Simulation summary

* gas-phase reaction MoCl5(OiPr) → MoCl5 + OiPr: a collision-limit estimate on PBE0-D3(BJ) (remark: not checked against measurements) maximum possible log10 k∞ at 200 °C, k∞ in s⁻¹ -1.2, maximum possible log10 k∞ at 300 °C, k∞ in s⁻¹ 2.4, maximum possible log10 k∞ at 400 °C, k∞ in s⁻¹ 5.0
* the gas-phase reaction IrCp(CO)(PMe3) → IrCp(CO) + PMe3: a collision-limit estimate on CCSD(T)//PBE0-D3(BJ) (remark: not checked against measurements; a ground state's spin is unsure) maximum possible log10 k∞ at 200 °C, k∞ in s⁻¹ -15.0, maximum possible log10 k∞ at 300 °C, k∞ in s⁻¹ -9.0, maximum possible log10 k∞ at 400 °C, k∞ in s⁻¹ -4.8
* gas-phase reaction BH3(NCMe) → BH3 + MeCN, NCMe: acetonitrile: a collision-limit estimate on PBE0-D3(BJ) (remark: not checked against measurements) maximum possible log10 k∞ at 200 °C, k∞ in s⁻¹ 5.2, maximum possible log10 k∞ at 300 °C, k∞ in s⁻¹ 7.3, maximum possible log10 k∞ at 400 °C, k∞ in s⁻¹ 8.7
* gas-phase reaction Cu(thd) → Cu + thd, thd: 2,2,6,6-tetramethyl-3,5-heptanedionato: a collision-limit estimate on ωB97M(2)//PBE0-D3(BJ) (remark: not checked against measurements) maximum possible log10 k∞ at 200 °C, k∞ in s⁻¹ -21.1, maximum possible log10 k∞ at 300 °C, k∞ in s⁻¹ -14.3, maximum possible log10 k∞ at 400 °C, k∞ in s⁻¹ -9.4
* gas-phase reaction PCl2(OEt) → PCl2 + OEt: a collision-limit estimate on ωB97M(2)//PBE0-D3(BJ) (remark: not checked against measurements) maximum possible log10 k∞ at 200 °C, k∞ in s⁻¹ -21.2, maximum possible log10 k∞ at 300 °C, k∞ in s⁻¹ -14.0, maximum possible log10 k∞ at 400 °C, k∞ in s⁻¹ -9.0
* gas-phase reaction SbMe2(iBu) → SbMe2 + iBu: a collision-limit estimate on ωB97M-V//PBE0-D3(BJ) (remark: not checked against measurements) maximum possible log10 k∞ at 200 °C, k∞ in s⁻¹ -6.5, maximum possible log10 k∞ at 300 °C, k∞ in s⁻¹ -1.8, maximum possible log10 k∞ at 400 °C, k∞ in s⁻¹ 1.4
* the gas-phase reaction MoO2F2 → MoO2F + F: a collision-limit estimate on ωB97M(2)//PBE0-D3(BJ) (remark: not checked against measurements) maximum possible log10 k∞ at 200 °C, k∞ in s⁻¹ -42.3, maximum possible log10 k∞ at 300 °C, k∞ in s⁻¹ -31.8, maximum possible log10 k∞ at 400 °C, k∞ in s⁻¹ -24.4
* gas-phase reaction InCl2(hfac) → InCl2 + hfac, hfac: hexafluoroacetylacetonato: a collision-limit estimate on ωB97M(2)//PBE0-D3(BJ) (remark: not checked against measurements) maximum possible log10 k∞ at 200 °C, k∞ in s⁻¹ -20.4, maximum possible log10 k∞ at 300 °C, k∞ in s⁻¹ -13.2, maximum possible log10 k∞ at 400 °C, k∞ in s⁻¹ -8.1
* gas-phase reaction Ru(thd)2(CO)2 → Ru(thd)(CO)2 + thd, thd: 2,2,6,6-tetramethyl-3,5-heptanedionato: a collision-limit estimate on PBE0-D3(BJ) (remark: not checked against measurements) maximum possible log10 k∞ at 200 °C, k∞ in s⁻¹ -12.0, maximum possible log10 k∞ at 300 °C, k∞ in s⁻¹ -5.9, maximum possible log10 k∞ at 400 °C, k∞ in s⁻¹ -1.7
* gas-phase reaction Ti(C5Me5)(OMe)3 → Ti(OMe)3 + C5Me5: a collision-limit estimate on r²SCAN-D4//PBE0-D3(BJ) (remark: not checked against measurements) maximum possible log10 k∞ at 200 °C, k∞ in s⁻¹ -8.4, maximum possible log10 k∞ at 300 °C, k∞ in s⁻¹ -2.9, maximum possible log10 k∞ at 400 °C, k∞ in s⁻¹ 0.9
* the gas-phase reaction Si(NMe2)3(OSiMe3) → Si(NMe2)3 + OSiMe3: a collision-limit estimate on r²SCAN-D4//PBE0-D3(BJ) (remark: not checked against measurements) maximum possible log10 k∞ at 200 °C, k∞ in s⁻¹ -39.7, maximum possible log10 k∞ at 300 °C, k∞ in s⁻¹ -29.1, maximum possible log10 k∞ at 400 °C, k∞ in s⁻¹ -21.7
* gas-phase reaction Si(NHMe)4 → Si(NHMe)3 + NHMe: a collision-limit estimate on ωB97M-V//PBE0-D3(BJ) (remark: not checked against measurements) maximum possible log10 k∞ at 200 °C, k∞ in s⁻¹ -29.0, maximum possible log10 k∞ at 300 °C, k∞ in s⁻¹ -20.3, maximum possible log10 k∞ at 400 °C, k∞ in s⁻¹ -14.3